WZ AlAs, (10-10) facet, 6.9 Å thin film
functional: rev-vdW-DF2
remark: doubtful: it includes the strain energy of another functional's geometry
surface energy: 0.8 J/m2

orthorhombic TiTa3NbC5 in Imm2, (0 1 0) facet, 6.7 Å thin film
functional: DFT-PBE
surface energy: 1.5 J/m2

tetragonal HfZrAl6 in I4mm, (1 0 0) facet, 4.0 Å thin film
functional: DFT-PBEsol
surface energy: 1.9 J/m2

corundum-type Rh2O3, (0001) facet, 4.6 Å thin film
functional: DFT-PBEsol
surface energy: 1.3 J/m2

loellingite FeAs2, (0 1 0) facet, 11.7 Å thin film
functional: rSCAN
remark: doubtful: it includes the strain energy of another functional's geometry
surface energy: 1.4 J/m2

FeB-type TiSi, (1 0 0) facet, 6.5 Å thin film
functional: DFT-PBE
surface energy: 2.3 J/m2

WC-type VN in P-6m2, (11-20) surface, 6.9 Å film
functional: PET-OMat-S (machine-learned potential)
surface energy: 3.1 J/m2

2H delafossite CuAlO2, (11-20) facet, 7.2 Å thin film
functional: optB88-vdW
remark: doubtful: it includes the strain energy of another functional's geometry
surface energy: 1.8 J/m2

tetragonal HfPtBi in I4mm, (1 1 0) facet, 7.2 Å thin film
functional: SevenNet-0 (machine-learned potential)
surface energy: 0.8 J/m2

monoclinic W2Mo5 in C2/m, (0 0 1) facet, 5.2 Å thin film
functional: DFT-PBEsol
surface energy: 3.7 J/m2

monoclinic Bi3SbS3Te3 in Cm, (0 1 0) facet, 4.2 Å thin film
functional: DFT-PBE
remark: doubtful: it includes the strain energy of another functional's geometry
surface energy: 0.2 J/m2

tetragonal Li2TiF6 in P4_2/mnm, (0 0 1) facet, 8.9 Å thin film
functional: DFT-PBEsol
surface energy: 0.2 J/m2

cubic ReTe2 in Pa-3, (1 1 0) facet, 4.6 Å thin film
functional: DFT-PBEsol
surface energy: 0.8 J/m2

orthorhombic WGeSi in Cmcm, (0 0 1) facet, 7.0 Å thin film
functional: DFT-r2SCAN
remark: doubtful: it includes the strain energy of another functional's geometry
surface energy: 2.1 J/m2

tetragonal Si3C2Ge in I-4m2, (1 0 0) facet, 8.2 Å thin film
functional: DFT-r2SCAN
remark: doubtful: it includes the strain energy of another functional's geometry
surface energy: 1.3 J/m2

orthorhombic Ca2AgZn in Amm2, (0 1 0) facet, 6.1 Å thin film
functional: PET-MAD-S 1.6 (machine-learned potential)
surface energy: 0.7 J/m2

hexagonal CuBi in P6_3/mmc, (11-20) facet, 8.7 Å thin film
functional: PET-OMAD-S (machine-learned potential)
surface energy: 0.7 J/m2

tetragonal TiVO4 in I-4m2, (1 0 0) facet, 3.8 Å thin film
functional: DFT-r2SCAN
remark: doubtful: it includes the strain energy of another functional's geometry
surface energy: 0.5 J/m2

Ga2AlNP2 in Imm2, (100) surface, 5.4 Å film
functional: DFT-PBEsol
surface energy: 1.1 J/m2

rhombohedral InAlAsSb in R3m, (11-20) facet, 4.3 Å thin film
functional: DFT-PBEsol
surface energy: 0.4 J/m2

rhombohedral Li2TaNbO6 in R-3, (11-20) facet, 5.2 Å thin film
functional: DFT-PBE
remark: doubtful: the cells may differ in a second way, such as a distortion that only some of them made, so their differences needn't come from the stated change
surface energy: 0.7 J/m2

tetragonal Th3Si2 in P4/mbm, (1 0 1) facet, 5.4 Å thin film
functional: DFT-r2SCAN
surface energy: 1.6 J/m2

B-type Sc2O3 in C2/m, (100) surface, 17.2 Å film
functional: DFT-PBE
remark: doubtful: it includes the strain energy of another functional's geometry
surface energy: 1.1 J/m2

Sn4C3Ge in R3m, (11-20) surface, 9.4 Å film
functional: PET-MAD-S 1.6 (machine-learned potential)
surface energy: 1.1 J/m2

rhombohedral BiP in R3m, (11-20) facet, 10.2 Å thin film
functional: PET-OMAD-S (machine-learned potential)
surface energy: 0.7 J/m2

BaSrBi in Imm2, (010) surface, 5.3 Å film
functional: DFT-PBE
surface energy: 0.3 J/m2

orthorhombic PbSi2Ge3 in Imm2, (0 1 0) facet, 12.2 Å thin film
functional: DFT-PBEsol
surface energy: 1.0 J/m2

orthorhombic Ni2GeSi in Pmc2_1, (0 1 0) facet, 17.2 Å thin film
functional: DFT-PBE
surface energy: 1.9 J/m2

rhombohedral Cd2SSe in R3m, (11-20) facet, 6.3 Å thin film
functional: PBE+D3(BJ)
remark: doubtful: it includes the strain energy of another functional's geometry
surface energy: 0.6 J/m2

tetragonal Zr2TiN3 in I4/mmm, (0 0 1) facet, 13.5 Å thin film
functional: PET-OMAD-S (machine-learned potential)
surface energy: 1.2 J/m2

trigonal InBPAs in P3m1, (11-20) facet, 7.4 Å thin film
functional: PET-MAD-S 1.6 (machine-learned potential)
surface energy: 0.4 J/m2

tetragonal HfWTe8 in P422, (1 0 0) facet, 6.6 Å thin film
functional: DFT-PBE
surface energy: 0.1 J/m2